| Crystal | Symmetry | System | Theory | Remark | γ_surf [J m-2] |
|---|---|---|---|---|---|
| Zn5Ga3Al2As5S5 | Pmm2 | (010) surface, another cut | DFT-r2SCAN | - | 0.64 |
| orthorhombic lead lanthanum zirconium oxide (PbLa2ZrO7) | Imma, No. 74 | (011) surface plane | DFT-r2SCAN | may be polar | 1.09 |
| monoclinic tantalum iridium silicide (TaIr4Si) | P2_1/m, No. 11 | (023) surface plane | DFT-r2SCAN | - | 2.42 |
| rhombohedral copper aluminum chromium sulfide (CuAl2Cr3S8) | R3m, No. 160 | (11-23) surface plane | DFT-r2SCAN | - | 0.77 |
| Y7MoSi8O28 | P1 | (1-11) surface | DFT-r2SCAN | - | 1.24 |
| V2Ni4Cu3 | C2/m | (001) surface | DFT-r2SCAN | - | 1.60 |
| orthorhombic indium aluminum phosphide (InAl2P3) | Cmc2_1, No. 36 | (010) surface plane | DFT-r2SCAN | - | 0.82 |
| tetragonal intermetallic Cs2K (110) | P4_2/mnm, No. 136 | - | DFT-r2SCAN | - | 0.08 |